Simulation summary

At the HSE06 on r2SCAN geometries level, an O atom (bonded to 4 In at 2.12 to 2.28 Å) in In-Ga-O in the amorphous phase (In:Ga at. ratio 2:1) (defect-free, quenched sample 1) (remark: such values missed their lab check; a learned potential made the glass) shows a ¹⁷O NMR quadrupolar coupling parameter C_Q of 1.70 MHz.
According to rev-vdW-DF2, CH3CH(CH3)CH3 adsorbed on Al-terminated RuAl(100) (remark: this method missed its lab check on binding energies) has a ΔG of adsorption at 200 °C and a pressure of 10 Pa, harmonic adsorbate model of 0.71 eV, a ΔG of adsorption at 300 °C and a pressure of 10 Pa, harmonic adsorbate model of 0.92 eV and a ΔG of adsorption at 400 °C and a pressure of 10 Pa, harmonic adsorbate model of 1.13 eV.
At the HSE06 hybrid DFT level, a S dopant on a Si site (S_Si) in zinc-blende Si0.5Ge0.5 (an ordered alloy, in its lowest form at each charge) (remark: not checked against measurements) shows a (1+/2+) charge transition level above the VBM of 0.39 eV, a d(ET − EV)/dp, +2/+1 level of -1 meV/GPa and a pressure coefficient of EC − ε(+2/+1) of -16 meV/GPa.
At the RPBE level, Mn substituting for Sc at the Σ3 (112)[1-10] symmetric tilt grain boundary in L1_2 Al3Sc (one solute atom per 1.64 nm²) (remark: not checked against measurements; the cut leaves faces that lie above the crystal's plain ones) shows a Rice-Wang embrittlement energy per solute atom, signed negative for embrittlers and positive for cohesion enhancers, solute at its lowest-energy site on either fracture surface of -0.26 eV.
According to a collision-limit estimate on r2SCAN-D4//PBE0-D3(BJ), the gas-phase reaction GaEt3(OMe2) → GaEt3 + Me2O (remark: not checked against measurements; at the collision or kT/h limit) has an upper bound on log10(k∞/s⁻¹) at 300 °C of 13.1.
At the HSE06 (partly with r2SCAN force constants) + T-matrix and Boltzmann transport level, P on B's site in BN (space group F-43m) (charge +1, 1 unpaired electron, no free-carrier scattering) (remark: the same calculation in r2SCAN missed its lab check on dopants that give free carriers; the defect's scattering is probably a little low; leaves out scattering by the defect's spin or reorientation) shows a critical defect density nc for a 10% loss of lattice thermal conductivity (LTC) at 300 K of 7.5e+18 cm⁻³ and a critical defect density nc for a 50% loss of lattice thermal conductivity (LTC) at 300 K of 1.4e+20 cm⁻³.
According to ωB97M-V/C-PCM//B3LYP-D4, the Ge–H bond-breaking reaction between HF and the GeH(GeH3)2–H cluster model of Ge in water (4 further explicit waters, etchant at 1 mol/L, direct path with no adduct) (remark: this method missed its lab check; ωB97M-V's barriers for Ge and SiGe are far above those from measured etch rates) has a Gibbs free energy of activation ΔG‡ at 25 °C for the greatest climb from the reactants or any previously reached minimum of 156.9 kJ/mol and a log10 of the pseudo-first-order Eyring rate constant per bond in s⁻¹ at 25 °C and 1 mol/L etchant of -14.7.
At the r2SCAN meta-GGA level, a Ga atom (bonded to 5 O at 1.88 to 2.07 Å) in In-Ga-O in the amorphous phase (In:Ga at. ratio 1:1) (defect-free, quenched sample 1) (remark: such values missed their lab check; a learned potential made the glass) shows a ⁷¹Ga C_Q of 16.0 MHz and an asymmetry parameter η of the electric field gradient tensor of 0.41.
According to r2SCAN meta-GGA, a Ga atom (neighbours O at 1.81, 1.83 and 1.86 Å; nearest metal Ga at 2.76 Å; 1.86 Å from the defect) at an O vacancy (charge +1; the missing O was bonded to 3 Ga; nearest metals Ga at 1.5 Å, Ga at 1.9 Å, Ga at 2.2 Å, Ga at 3.2 Å and Ga at 3.6 Å) in amorphous Ga-Zn oxide (Ga:Zn = 5:1) (remark: not checked against measurements; a learned potential made the glass; this method's Ga and In couplings were 30 to 70% too small in two measured radicals; the isotropic part lacks core polarization; this form is never the stable one in HSE06) has an a_iso for ⁶⁹Ga of 934 MHz, a smallest-magnitude principal component of the ⁶⁹Ga HFC tensor of 876 MHz, an intermediate-magnitude principal value of the ⁶⁹Ga hyperfine tensor of 882 MHz and a ⁶⁹Ga hyperfine coupling Azz (largest-magnitude principal value) of 1044 MHz.
At the harmonic transition-state theory on r2SCAN+rVV10//rev-vdW-DF2 level, the reaction NiCl* + H* → Ni* + HCl* on Si-terminated NiSi2(111) (remark: the same calculation in rev-vdW-DF2 missed its lab check on barriers; the path may rise further; only an estimate, as no saddle converged) shows a base-10 logarithm of the per-site forward rate constant in s⁻¹ at 200 °C and unit coverages of 0.0, a base-10 logarithm of the per-site forward rate constant in s⁻¹ at 300 °C and unit coverages of 2.4, a base-10 logarithm of the per-site forward rate constant in s⁻¹ at 400 °C and unit coverages of 4.1 and a log10 of the reverse rate constant in s⁻¹ at 300 °C, per site at unit coverages of 12.8.
According to PBE0-D3(BJ)//ωB97X-D3(BJ), the gas-phase oxidative addition Co(CH2CHCH2)(CO)2 + NH3 → CoH(CH2CHCH2)(NH2)(CO)2 (remark: the same calculation in ωB97M-V missed its lab check on activation energies) has a ΔH‡(298 K) relative to separated reactants on the singlet surface of 149.4 kJ/mol.
At the ωB97M-V//ωB97X-D3(BJ) level, the reaction SiBr3I(g) → SiBr2I(g) + Br(g) (remark: not checked against measurements) shows a bond dissociation energy at 0 K of 3.69 eV.
According to HSE06 hybrid DFT, the Tc interstitial (Tc_i) in diamond cubic silicon (space group Fd-3m) (charge -1, spin 1, about Td symmetry, nucleus: Si with 4 Si at 2.35 to 2.36 Å, 5.93 Å from the atom with the most spin, mean of 12 alike) (remark: sensitive to the k-mesh; the isotropic part lacks core polarization) has an eigenvalue of A(²⁹Si) closest to zero of -5.14 MHz, a ²⁹Si hyperfine parameter A2 (principal values ordered by magnitude) of -5.32 MHz and a largest-magnitude principal value of the ²⁹Si hyperfine tensor of -6.24 MHz.
According to harmonic transition-state theory on rev-vdW-DF2, the reaction TiCpCl* → Ti(Cp)* + Cl* on Si-terminated C49-TiSi2(021) (axes a < c < b) (remark: this method missed its lab check on barriers; the surface itself rearranges; the saddle has no imaginary mode on a rigid slab; the barrier may be far too high, as the path may not begin at the reactant's lowest pose) has a log10 of the forward rate constant in s⁻¹ at 200 °C of 6.6, a log10 of the forward rate constant in s⁻¹ at 300 °C of 7.7 and a log10 of the forward rate constant in s⁻¹ at 400 °C of 8.5.
At the r2SCAN ΔSCF on r2SCAN+rVV10 geometries level, a P atom (bonded to 3 H, and to Cu of the surface) of intact adsorbed PH3 on clean Cu(111) (coverage 1.14 per nm²) (remark: not checked against measurements) shows a work-function-corrected P 2p3/2 binding energy shift vs. P with 3 bonded H neighbours in PH3 vapour (Φ of the adsorbate-free surface added) of -1.17 eV, an initial-state P 2p3/2 binding energy shift (vs. P bound to 3 H in gaseous PH3, work function of the adsorbate-free surface added) of 2.03 eV and a final-state (FS) term of the P 2p3/2 CLS (ref. P bound to 3 H in PH3 gas, adsorbate-free surface WF added) of -3.20 eV.
At the transition-state theory on optB88-vdW//r2SCAN+rVV10 level, the reaction Ta(NMe2)5 → C10H29N5Ta* + H* (by C-H scission; Ta(NMe2)5 = pentakis(dimethylamido)tantalum) at a full inhibitor layer of acetic acid (bound by AcOH → C2H3O2* + ½ H2; 7.6 per nm²), less one molecule per cell, on clean Ru(0001) (1.57 nm² cell, gas at 10 Pa) (remark: not checked against measurements; with estimated vibrations) shows an Arrhenius activation energy at 250 °C, relative to the adsorbed state of 1.85 eV, a lg(k/s⁻¹) for the reaction starting from the adsorbed state, 250 °C of -8.3 and a log10 of the reactive sticking probability at 250 °C of -21.2.